formula & space group & system & theory & remark & result \\
\hline
butanal adsorbed on α-cristobalite SiO2(101) with 2.4 OSiMe3 and 2.4 OH per nm² & - & undissociated, 0.61 molecules/nm² & r2SCAN+rVV10 & distant slab atoms move, so it may depend on the cell's size; one of several forms of this termination; at best metastable, as a reacted form is lower in r2SCAN+rVV10 & surface distortion energy 0.22 eV; deformation energy of the adsorbate 0.07 eV; interaction energy of the deformed adsorbate and surface -1.03 eV; dispersion component of the adsorption energy from the nonlocal correlation functional -0.40 eV \\
silicon-I & - & N-O pair ($\mathrm{N_{Si}}$–$\mathrm{O_{i}}$), defect charge of -1 & r²SCAN & such values missed their lab check; one k-point can split like atoms by about 0.3 eV; the frozen core may make Si's shifts 10 to 20% too large & initial-state Si 2p core-level binding energy shift relative to the pristine crystal for an atom 4.2 Å from the defect center -0.39 eV; initial-state Si 2p core-level binding energy shift relative to the pristine crystal for an atom 4.4 Å from the defect center -0.48 eV; initial-state Si 2p core-level binding energy shift relative to the pristine crystal for an atom 4.7 Å from the defect center -0.24 eV; initial-state Si 2p ΔBE referenced to the defect-free host (1 atom, distance to defect center 4.9 Å, algebraic minimum over 2 nonequivalent sites at that distance) -0.51 eV; initial-state ΔE$_B$(Si 2p) w.r.t. perfect crystal (one atom at r = 4.9 Å from defect center, higher-valued of 2 site types at this r) -0.16 eV \\
an extra Zn atom in amorphous Ti42C17N41 & - & relaxed from the largest voids, mean over sites & r²SCAN & not checked against measurements; a learned potential made the glass & E$_{sol}$ vs. bulk Zn 0.55 eV \\
AlH$_2$I(ads) → AlH$_2$(ads) + I(ads) on the Cu(111) surface & - & - & optB88-vdW//rev-vdW-DF2 & the same calculation in rev-vdW-DF2 missed its lab check & activation barrier relative to the adsorbed reactant 0.07 eV; E$_{TS}$ relative to the gas-phase reactant -1.81 eV \\
monoclinic gallium oxide & - & Cr-for-Ga substitution, 4-fold O-coordinated Ga site, mean distance 1.84 Å, total magnetic moment 1 μB for q = +2 and 2 μB for q = +1, metastable configuration for q = +1 & DD-r2SCAN & - & ΔQ (+2/+1) 1.90 amu^½ Å; maximum atomic displacement between charge states +2 and +1 0.11 angstrom \\
amorphous Si$_2$N$_2$O with surface coverages of 1.7 nm⁻² for NH$_2$, 3.4 nm⁻² for OH and 3.4 nm⁻² for NH & - & reaction N-H* + GeCl4 → N-GeCl3* + HCl, 1.18 nm² surface unit cell & r2SCAN+rVV10 & this method missed its lab check on barriers; its edge-sharing tetrahedra may be unusually reactive; one patch of a glass that a learned potential made; the slab has a lower form & apparent barrier (transition state vs. separated reactants) -0.03 eV \\
asymmetric 27.8° grain boundary (2 -8 7)/(-10 4 1) (Σ13) in bcc W & - & - & r²SCAN & - & excess volume per unit area 0.26 angstrom; minimum W-W distance 2.48 angstrom \\
layered hexagonal (held flat) AlN with Sc on 33.3% of the cation sites & - & clamped to the wurtzite phase's (0001) plane at +1% biaxial strain, one quasi-random Al32Sc16N48 cell & GGA-PBEsol & not checked against measurements & relative energy with respect to the wurtzite film 126.7 meV per formula unit \\
gaseous CuCp & - & name: (cyclopentadienyl)copper & ωB97M-V//ωB97X-D3(BJ) & a structure keeps a stray imaginary mode & Cu 4s component of the MO hosting the attached electron after geometry relaxation of the anion 86 %; contribution from outside the free atoms' occupied shells to the extra electron's orbital in the optimised anion 8 %; RMS orbital radius of the additional electron in the relaxed negative ion 2.3 angstrom \\
the reaction MoO(OH)Br2* + H* → MoOBr2* + H2O* on Mo(321) & - & - & RPBE//rev-vdW-DF2 & only an estimate, as no saddle converged; further bonds break past the saddle & E$_a$ relative to separately adsorbed reactants 1.28 eV \\
amorphous SiC:H with a hydrogen content of 42 at.% (simulation cell Si$_{40}$C$_{44}$H$_{60}$) & - & one CO2 molecule, transition state with closest guest–host pair O···H at 1.92 Å, in one cell's bottleneck centred 1.55 Å from the nearest atom of the glass without the guest & r2SCAN+rVV10 & the glass is a bond-switching model; for the intact gas, which may also react with the glass & total Bader charge of the molecule -0.07 e; bond length (maximum over the molecule's bonds) 1.168 angstrom; largest single-atom displacement of the glass network 0.58 angstrom; glass strain energy 1.00 eV \\
reaction cyclo[C(CH(CH)(CH2))CCHC(CH3)(O)CCH]* → CH3C(O)CCHC(CCH)CH(CH)CH2* on Ru(10-15) & - & - & optB88-vdW//rev-vdW-DF2 & not checked against measurements & Δ$_r$E for separately adsorbed species -0.48 eV \\
Ni3Si & Pm-3m & slip by 1/2[1-10] on (111), between atomic planes 2.00 Å apart & PBEsol on r2SCAN geometries & not checked against measurements & γ$_{usf}$, relaxed parallel as well as perpendicular to the slip plane 916 mJ/m² \\
In–O bond cleavage in In(OH)F(H$_2$O)-OIn(OH)$_2$(H$_2$O) (a cluster model of In$_2$O$_3$) by HCl in aqueous solution & - & pathway with the new ligand coordinating to the metal first, 3 additional explicit waters, preformed etchant complex at 1 mol/L & PBE0-D3(BJ)/SMD//B3LYP-D4 & this method missed its lab check; the metal has fewer neighbors than in many solids, so may react far more easily than its film; the metal may hold too few waters; ωB97M-V's barriers on metals are below measured ones; forms with a further bridge, which can be much lower, were left out & ΔG‡(25 °C, largest rise from reactants or any earlier minimum) 39.7 kJ/mol; log10 of the per-bond transition state theory rate in s⁻¹ at 25 °C with 1 M preformed etchant complex 5.8 \\
hydrogenated amorphous silicon nitride (SiN:H) with 20% H (modelled as Si44N62H26) & - & reaction Si-H + H2S → Si-SH + H2 of one molecule with one Si-H bond, at one 1.48 Å bond picked for a low product, with the attacked Si bonded to 1 H and 3 N, and the leaving H to 1 Si & r2SCAN+rVV10 & the glass is a bond-switching model & ZPE(pre-reaction complex) − ZPE(free molecule) − ZPE(empty glass) 0.05 eV; ΔE$_{ZPE}$ at the TS (vs. free gas + empty glass) -0.03 eV; ZPE correction to the reaction energy (relative to the free gas and the empty glass, by-product removed to the gas phase) -0.11 eV \\
gas-phase reaction B(NMe2)2(OH) → B(NMe2)2 + OH & - & - & a collision-limit estimate on r2SCAN-D4//PBE0-D3(BJ) & not checked against measurements & log₁₀ of the upper-bound high-pressure-limit rate coefficient in s⁻¹ at 200 °C -43.4; log₁₀ of the upper-bound high-pressure-limit rate coefficient in s⁻¹ at 300 °C -32.6; log₁₀ of the upper-bound high-pressure-limit rate coefficient in s⁻¹ at 400 °C -25.1 \\
intermediate minimum on the potential energy surface for the gas-phase ligand exchange Rh(CH2CHCH2)3 + AlCl3 → Rh(CH2CHCH2)2Cl + Al(CH2CHCH2)Cl2 & - & spin multiplicity 1, containing both the breaking and the forming bonds & ωB97X-D3(BJ) & - & r_Al–C (bond formed during the reaction) 1.98 angstrom; Mayer bond index of the Al-C bond that the reaction creates 0.95 \\
the aqueous conversion of [Ni(C2H2O2S)(H2O)4] (octahedral, triplet, ligand bound by 1 carboxyl O and 1 thiol S) to [Ni(C2H2O2S)(H2O)3] (trigonal bipyramidal, triplet, ligand bound by 1 carboxyl O and 1 thiol S) & - & balanced by liquid water; ligand, in any protonation state: thioglycolate & r2SCAN-D4/SMD//B3LYP-D4 with no outer waters & not checked against measurements & standard ΔG at 25 °C 0.8 kJ/mol \\
a free-standing (011) film of 16 cation layers cut from polar orthorhombic (Pca21) HfO2 & - & polar axis c, bare, faces named by its polarization as cut & r2SCAN+rVV10 & not checked against measurements; the film left that phase as it relaxed, and what it became depends on the search; the phase may yet survive in DFT; a lower form may have been missed & layer-averaged cation Bader charge (cation layer 1, numbered from the positive face of the polarisation) 2.61 e; layer-averaged cation Bader charge (cation layer 2, numbered from the positive face of the polarisation) 2.63 e; layer-averaged cation Bader charge (cation layer 3, numbered from the positive face of the polarisation) 2.64 e; layer-averaged cation Bader charge (cation layer 4, numbered from the positive face of the polarisation) 2.65 e; layer-averaged cation Bader charge (cation layer 5, numbered from the positive face of the polarisation) 2.65 e; layer-averaged cation Bader charge (cation layer 6, numbered from the positive face of the polarisation) 2.65 e \\
H/O/TiN(111) with a full O layer on the next-layer N sites and an H:O ratio of 1:3, H sitting on O & - & reaction O-H* + AlMe2(OiPr) → O-AlMe(OiPr)* + CH4 (AlMe2(OiPr) = isopropoxodimethylaluminium), 0.93 nm² surface unit cell & r2SCAN+rVV10 & - & lower bound on the imaginary frequency of the transition state 1106 cm⁻¹; ZPE(TS) − ZPE(separated reactants) -0.06 eV \\
homogeneous gas reaction in which MoO$_2$F$_2$ and SiH$_2$Cl$_2$ swap ligands to yield MoO$_2$ClF and SiH$_2$ClF & - & - & ωB97X-D3(BJ) & - & ΔS$_r$(T = 298 K, P = 1 bar) 11.0 J/(mol K); ZPE correction to ΔH$_{rxn}$ 0.8 kJ/mol \\
reaction Ir(MeCp)(chd)* → Ir(cyclo[C(CH2)CHCHCHCH])(chd)* + H* on Ir(111) precovered with 5.6 NH per nm² & - & 1.61 nm² cell, chd: 1,3-cyclohexadiene & RPBE//rev-vdW-DF2 & the layer has a lower arrangement that the search missed; the barrier may be too high, as the path starts above the reactants' lowest state; the search may have missed a lower arrangement of the layer; the reactant is unbound in this method, so this means little & activation barrier relative to the adsorbed reactant 1.35 eV \\
ZnO (P63mc) with Mo on 2.08% of the Zn sites (8.8×10²⁰ cm⁻³) & - & periodic array of neutral dopants, at the undoped r2SCAN lattice & r²SCAN & the same calculation in HSE06 missed its lab check & SOC-induced change in the optical effective mass (undoped host, rigid-band approximation, same electron concentration) 0.0 % \\
gas-phase dissociative electron attachment e⁻ + CuCp(OH) → Cu(OH)⁻ + Cp & - & - & PBE0-D3(BJ)//ωB97X-D3(BJ) & not checked against measurements; the double hybrid and the other functionals disagree & thermochemical threshold at 0 K 1.18 eV \\
Al$_3$Sc (scandium trialuminide) & #221 & (001) antiphase boundary, fault vector 1/2[110] & RPBE on r2SCAN geometries & the same calculation in r2SCAN missed its lab check & fault energy per unit area 283 mJ/m² \\
cluster of 3 Au atoms on the clean W termination of WC(0001) & - & lowest total energy among the structures sampled, no cluster-surface reaction & RPBE & the same calculation in r2SCAN+rVV10 missed its lab check & energy released per atom when isolated adatoms aggregate into the cluster (positive if exothermic) -0.06 eV; binding energy of one atom to the rest of the adsorbed cluster, relative to an isolated adatom (positive if bound) -0.05 eV; E$_f$/atom, referenced to the bulk metal -0.52 eV; binding energy per atom relative to free atoms (positive = bound) 2.98 eV \\
dissociative attachment process e + NbO(OH)2 → O⁻ + Nb(OH)2 in the gas phase & - & - & B2GP-PLYP-D3(BJ)//ωB97X-D3(BJ) & not checked against measurements & thermochemical threshold at 0 K 6.04 eV \\
amorphous In-Zn mixed oxide with a molar In-to-Zn ratio of 1:1 & - & Zn atom (bonded to 4 O at 1.91 to 2.03 Å) (the 3rd highest in coupling of 3 such), quenched structure 1, no defects & LAK on r2SCAN geometries & such values missed their lab check; a learned potential made the glass & ⁶⁷Zn quadrupolar coupling constant C_Q -18.4 MHz \\
Ni$_{13}$Ga$_9$ & #12 & r2SCAN-optimized geometry with lattice parameters b < c < a & r2SCAN + Boltzmann transport with a constant mean free path & this method missed its lab check; the bands' parts of the mean Hall coefficient nearly cancel, so unequal scattering could change even its sign & directionally averaged low-field Hall coefficient R$_0$ at T = 295 K -0.366 ×10⁻¹⁰ m³/C \\
H atom transfer from adsorbed SiH$_3$Cl to the Si-terminated (112) surface of tetragonal MoSi$_2$, leaving SiH$_2$Cl* & - & - & RPBE//rev-vdW-DF2 & not checked against measurements & Δ$_r$E for separately adsorbed species -1.09 eV \\
N2H4 adsorbed on hydroxylated rutile SnO2(110), with 4.7 terminal OH and 4.7 bridging OH per nm² & - & coverage 0.78 per nm², intact & r2SCAN+rVV10 & not checked against measurements; depends on the slab's thickness & adsorbate binding energy E$_b$ (more negative = stronger binding) -0.69 eV \\
AlAs (aluminum arsenide) & #216 & glide on (111) with slip vector 1/2[1$\bar{1}$0], on the shuffle plane, hole density n$_h$ = 10×10²⁰ /cm³ (free carriers) & HSE06 on r2SCAN geometries & not checked against measurements & γ$_{us}$ (normal relaxation only) 1144 mJ/m² \\